Ag (Fm3̄m, #225), pure shear stress on the (111) plane in the [1̄1̄2] direction by r2SCAN (remark: past the first instability in r2SCAN) → strain energy (at 14% shear strain) 25.9 meV/atom, strain energy (at 17.5% shear strain) 40.5 meV/atom, strain energy (at 21% shear strain) 56.9 meV/atom, strain energy (at 24.5% shear strain) 74.3 meV/atom, strain energy (at 28% shear strain) 91.6 meV/atom, strain energy (at 31.5% shear strain) 108.1 meV/atom
SiO2 (P41212), α-cristobalite structure, in shear on (011) along [100], other stresses relaxed by r2SCAN → strain energy (at 1.4% shear strain) 0.3 meV/atom, strain energy (at 3.5% shear strain) 1.9 meV/atom, strain energy (at 7% shear strain) 7.7 meV/atom, strain energy (at 10.5% shear strain) 17.3 meV/atom, strain energy (at 14% shear strain) 30.5 meV/atom, strain energy (at 17.5% shear strain) 47.5 meV/atom
CdTe (F4̄3m, #216), under uniaxial strain perpendicular to (111), in-plane lattice parameters fixed by r2SCAN → strain energy (at 15% tensile strain) 129.8 meV/atom, strain energy (at 18% tensile strain) 166.2 meV/atom
NiSi₂ (Fm3̄m, #225), fluorite lattice, pulled along [111], free to deform laterally and in shear by r2SCAN → strain energy (at 1% tensile strain) 1.0 meV/atom, strain energy (at 2.5% tensile strain) 5.9 meV/atom, strain energy (at 5% tensile strain) 20.9 meV/atom, strain energy (at 7.5% tensile strain) 42.4 meV/atom, strain energy (at 10% tensile strain) 69.2 meV/atom, strain energy (at 12.5% tensile strain) 101.8 meV/atom
Pt (Fm-3m), in shear on (110) along [1-10], other stresses relaxed by r2SCAN (remark: a lower, probably false magnetic state was set aside) → strain energy (at 1.4% shear strain) 0.4 meV/atom, strain energy (at 3.5% shear strain) 2.4 meV/atom
W (Pm-3n), A15 structure, in shear on (001) along [010], other stresses relaxed by r2SCAN → strain energy (at 1.4% shear strain) 1.1 meV/atom, strain energy (at 3.5% shear strain) 6.6 meV/atom, strain energy (at 7% shear strain) 26.4 meV/atom, strain energy (at 10.5% shear strain) 59.3 meV/atom, strain energy (at 14% shear strain) 105.5 meV/atom, strain energy (at 17.5% shear strain) 164.1 meV/atom
Ti₂N (P4₂/mnm, #136), anti-rutile-type structure, in tension along [001], other stresses relaxed by r2SCAN → strain energy (at 15% tensile strain) 243.2 meV/atom, strain energy (at 17.5% tensile strain) 309.9 meV/atom, strain energy (at 20% tensile strain) 379.5 meV/atom, strain energy (at 22.5% tensile strain) 450.9 meV/atom, strain energy (at 25% tensile strain) 523.1 meV/atom, strain energy (at 27.5% tensile strain) 595.4 meV/atom
Ni₂Al₃ (P3̄m1, #164), D5₁₃ structure, (101̄1)[1̄21̄0] shear, all other stress components relaxed by r2SCAN (remark: the indices depend on the axes' setting, which may be turned 180° about c from the usual one) → strain energy (at 21% shear strain) 158.7 meV/atom, strain energy (at 24.5% shear strain) 207.0 meV/atom, strain energy (at 28% shear strain) 256.3 meV/atom, strain energy (at 29.8% shear strain) 280.5 meV/atom, strain energy (at 31.5% shear strain) 303.3 meV/atom
Cu (Fm3̄m, #225), ordered alloy formed by replacing 1 out of every 16 Cu atoms with Pd, neutral Im-3m Cu₁₅Pd cell, [110] uniaxial tensile loading, all other stresses relaxed to zero by r2SCAN → strain energy (at 1% tensile strain) 0.6 meV/atom, strain energy (at 2.5% tensile strain) 3.1 meV/atom, strain energy (at 5% tensile strain) 10.3 meV/atom, strain energy (at 6.2% tensile strain) 14.6 meV/atom, strain energy (at 7.5% tensile strain) 19.2 meV/atom, strain energy (at 8.8% tensile strain) 23.7 meV/atom
Co (Fm3̄m, #225), tensile axis ∥ [111], all other σ_ij = 0 by PBEsol → strain energy (at 1% tensile strain) 1.4 meV/atom, strain energy (at 2.5% tensile strain) 8.0 meV/atom, strain energy (at 5% tensile strain) 29.7 meV/atom, strain energy (at 7.5% tensile strain) 62.8 meV/atom, strain energy (at 10% tensile strain) 105.2 meV/atom
SiC (P63mc), wurtzite structure, in shear on (10-10) along [-12-10], other stresses relaxed by r2SCAN → strain energy (at 1.4% shear strain) 1.4 meV/atom, strain energy (at 3.5% shear strain) 8.4 meV/atom, strain energy (at 7% shear strain) 33.5 meV/atom, strain energy (at 10.5% shear strain) 74.5 meV/atom, strain energy (at 14% shear strain) 129.8 meV/atom, strain energy (at 17.5% shear strain) 198.0 meV/atom
HfSi2 (Cmcm), C49 structure, axes c < a < b, in shear on (010) along [100], other stresses relaxed by r2SCAN → strain energy (at 21% shear strain) 211.8 meV/atom, strain energy (at 22.8% shear strain) 238.8 meV/atom
BAs (F4̄3m, #216), biaxial tension, ε_xx = ε_yy, σ_zz = 0, z ⊥ (110) by r2SCAN → strain energy (at 0.8% biaxial strain) 2.0 meV/atom, strain energy (at 2% biaxial strain) 12.1 meV/atom, strain energy (at 4% biaxial strain) 46.1 meV/atom, strain energy (at 6% biaxial strain) 99.1 meV/atom, strain energy (at 8% biaxial strain) 168.2 meV/atom, strain energy (at 10% biaxial strain) 250.4 meV/atom
CoAl (Pm-3m), in tension along [221], other stresses relaxed by r2SCAN (remark: run without spin, though a magnetic state lies lower at the highest stress; past the first instability in r2SCAN) → strain energy (at 17.5% tensile strain) 250.6 meV/atom, strain energy (at 20% tensile strain) 305.7 meV/atom, strain energy (at 22.5% tensile strain) 361.3 meV/atom, strain energy (at 25% tensile strain) 416.8 meV/atom, strain energy (at 27.5% tensile strain) 471.7 meV/atom, strain energy (at 30% tensile strain) 525.3 meV/atom
VAl₃ (I4/mmm, #139), D0₂₂, uniaxial tension along [001], other stresses relaxed by r2SCAN (remark: run without spin, though a magnetic state lies lower at the highest stress) → strain energy (at 1% tensile strain) 1.2 meV/atom, strain energy (at 2.5% tensile strain) 7.3 meV/atom, strain energy (at 5% tensile strain) 28.3 meV/atom, strain energy (at 7.5% tensile strain) 61.2 meV/atom, strain energy (at 10% tensile strain) 104.3 meV/atom, strain energy (at 12.5% tensile strain) 155.9 meV/atom
NbSi₂ (P6₂22, #180), C40 structure, (112̄0)[0001] shear, all other stress components relaxed by r2SCAN (remark: past the first instability in r2SCAN) → strain energy (at 21% shear strain) 262.8 meV/atom, strain energy (at 21.9% shear strain) 281.6 meV/atom, strain energy (at 22.8% shear strain) 291.8 meV/atom, strain energy (at 24.5% shear strain) 303.5 meV/atom